Computed values

Pd₃Al [Pm-3m, cubic] (lattice fixed to that of Ni₃Al) was studied in EAM (force field), where its lowest zone-centre optic mode frequency (negative when imaginary) equals 179.5 cm⁻¹.
Ga₃P₂As [Cc, monoclinic] was studied in GLLB-SC, where its calculated E_g equals 2.3 eV.
K₅AuAs₂ [P6₃/mmc, hexagonal] (+0.8% (10-10) biaxial strain) was studied in PBE+D4, where its calculated E_g equals 0.4 eV.
Within DFT-r2SCAN, Ga3AlAs4 [Amm2] is found to have a harmonic mean of the directional hole effective masses of 0.152 mₑ.
cementite (iron carbide) [Pnma, orthorhombic] was studied in DFT-PBE, where its electronic density of states near the Fermi level (within about 0.4 eV) equals 0.858 states/eV per atom, its degree of spin polarisation around E_F equals -19.65 % and its maximum local spin moment equals 2.001 μB.
Within DFT-PBEsol, Ga4InN5 [R-3m] is found to have a density ρ of 7.688 g/cm^3, an average nearest-neighbour interatomic distance of 2.139 Å, a cell length a of 3.044 Å, a cell parameter along the c axis of 37.44 Å and an average Ga-site bond length (6 nearest neighbors) of 2.129 Å.
CaMn₂B₂O₇ [R32, rhombohedral] was studied in PBE+U, where its maximum local spin moment equals 4.060 μB.
Within DFT-PBE, Pb₂TiSnO₆ [P4/mmm, tetragonal] is found to have a K_0 of 159 GPa.
Within r²SCAN+rVV10, AgLaTiO₄ [I4mm, tetragonal] (remark: doubtful: it includes the strain energy of another functional's geometry) is found to have a formation energy from the elements of -2.9 eV atom⁻¹.
PbMg₂Se₃ [P-3m1, trigonal] was studied in LDA (VWN)+SOC, where its harmonic mean of the directional hole effective masses equals 0.251 mₑ.
Mo2SeTe3 [P3m1] was studied in rev-vdW-DF2, where its cell length a equals 3.476 Å, its cell parameter along the c axis equals 13.80 Å, its density ρ equals 7.515 g/cm^3 and its average nearest-neighbour interatomic distance equals 2.672 Å.
YSc₂N₃ [P-3m1, trigonal] was studied in DFT (LDA) (remark: without LO-TO splitting), where its top zone-centre optical mode equals 626 cm⁻¹.